{"compound": "gaseous TaCl5(NMe3)⁻", "system": "doublet, anion of: pentachloro(trimethylamine)tantalum", "method": "ωB97X-D3(BJ)", "largest Cl–Ta–N bond angle [degrees]": 175}
{"compound": "gaseous TaCl5(py)⁻", "system": "doublet, anion of: pentachloro(pyridine)tantalum", "method": "ωB97X-D3(BJ)", "largest Cl–Ta–N bond angle [degrees]": 180}